Simulation summary

1. LaYNi2Te5 in C2: r2SCAN+rVV10 volume 25.4 Å³ per atom
2. BiMo2O7 in P21: r2SCAN+rVV10 volume 13.2 Å³ per atom